We ran r2SCAN on tetragonal TiNi15Si4 in P4/mmm and found that its compression modulus is 235 GPa.